DFT results

[r²SCAN+U+rVV10] calcium vanadium bromide (Ca3VBr8) (R-3m): minimum vanadium–bromine bond distance d_min = 2.69 Å, minimum calcium–bromine bond distance d_min = 2.85 Å
[r2SCAN] AmSb3O9 (Cmcm): Am 6d orbital occupancy per atom = 1.0, VBM-referenced center of mass of the occupied Am 6d partial DOS = -3.85 eV, Am 5f orbital occupancy per atom = 6.2, VBM-referenced center of mass of the occupied Am 5f partial DOS = -0.42 eV, Sb 5s orbital occupancy per atom = 0.7, VBM-referenced center of mass of the occupied Sb 5s partial DOS = -9.14 eV
[r2SCAN] Y6Rh2Ga intermetallic (Immm): imaginary dielectric function ε2 (interband only) at 3 eV = 11, imaginary dielectric function ε2 (interband only) at 5 eV = 6.1
[r²SCAN+rVV10] MgZnInBr5 (C2/c): main component Vzz of the EFG tensor at Mg = -1.23 ×10²¹ V/m², EFG asymmetry parameter η at the Mg site = 0.44, unsigned quadrupole coupling constant (QCC) of Mg = 5.94 MHz, max. NQR freq. (Mg) = 1.72 MHz, main component Vzz of the EFG tensor at Zn = -1.28 ×10²¹ V/m², EFG asymmetry parameter η at the Zn site = 0.16